DFT results

Within SCAN+rVV10, a (010) slab of Ti-Ta-Al compound TiTaAl4 [Cmcm] (12.2 Å film) (remark: doubtful) is found to have a density of states within about 0.2 eV of the Fermi energy of 0.394 states/eV per atom. the Fe-Ir-Co compound FeIrCo4 [Pmmm] was studied in DFT (LDA) (remark: not the ground state), where its density of states within about 0.2 eV of the Fermi energy equals 1.669 states/eV per atom, its spin polarization P close to the Fermi level equals -4.54 % and its maximum local spin moment equals 2.281 μ_B. A (100) slab of Sc3AsTe [P2_1/m] (19.2 Å film) was studied in hybrid DFT (HSE06), where its density of states within about 0.2 eV of the Fermi energy equals 0.564 states/eV per atom. Within hybrid DFT (HSE06), the Au-Al compound Au4Al3 [I4/mmm] is found to have a density of states within about 0.2 eV of the Fermi energy of 0.107 states/eV per atom. Within rMS-RPBEl, a (010) slab of Pt-Ag compound PtAg [Pmmn] (7.1 Å film) is found to have a density of states within about 0.2 eV of the Fermi energy of 0.620 states/eV per atom. Within hybrid DFT (HSE06), a (100) slab of Mn-Fe-Co compound Mn2FeCo [I4/mmm] (5.2 Å film) is found to have a density of states within about 0.2 eV of the Fermi energy of 0.282 states/eV per atom, a spin polarization P close to the Fermi level of -5.16 % and a maximum local spin moment of 3.941 μ_B. Within optB88-vdW, a (110) slab of platinum digermanide (PtGe2) [Fm-3m] (10.6 Å film) is found to have a density of states within about 0.2 eV of the Fermi energy of 0.445 states/eV per atom. the Pt-Au compound PtAu5 [Cmmm] was studied in HSE03, where its density of states within about 0.2 eV of the Fermi energy equals 0.249 states/eV per atom. TiVSnS6 [R3] was studied in vdW-DF3-opt1, where its density of states within about 0.2 eV of the Fermi energy equals 0.301 states/eV per atom. Within DFT (r2SCAN), Ta4SnC2As [P-6m2] is found to have a density of states within about 0.2 eV of the Fermi energy of 0.364 states/eV per atom. titanium copper telluride (Ti6CuTe2) [P-62m] was studied in hybrid DFT (HSE06), where its density of states within about 0.2 eV of the Fermi energy equals 0.381 states/eV per atom. Within r2SCAN+rVV10+SOC, a (001) slab of Au-Ag compound AuAg [Pmma] (15.0 Å film) (remark: doubtful) is found to have a density of states within about 0.2 eV of the Fermi energy of 0.272 states/eV per atom. Within r2SCAN+rVV10, the Y-Nb-Sn compound YNbSn [P4/nmm] is found to have a density of states within about 0.2 eV of the Fermi energy of 0.959 states/eV per atom. Within r2SCAN-L, the Cu-Al compound Cu8Al [I4/mmm] is found to have a density of states within about 0.2 eV of the Fermi energy of 0.323 states/eV per atom. Within r2SCAN+D3(BJ)-ATM+SOC, a (0001) slab of Mo-Ru compound Mo2Ru5 [R-3m] (15.5 Å film) is found to have a density of states within about 0.2 eV of the Fermi energy of 1.094 states/eV per atom. A 2D sheet of hafnium titanium telluride (Hf2TiTe6) [C2/m] (2 layers) was studied in r2SCAN+D3(BJ), where its density of states within about 0.2 eV of the Fermi energy equals 0.276 states/eV per atom.